First-principles data

r2SCAN+rVV10 gives SbNS2Cl6 in #71 a conduction-band density-of-states effective mass of 0.62 mₑ, an electron effective density of states (Nc) at 300 K of 1.2e+19 per cm³, a CB1–CB2 separation of 0.35 eV, a mh* of 1.6 mₑ, a valence-band density-of-states effective mass of 2.2 mₑ and a Nv at 300 K of 8.4e+19 per cm³.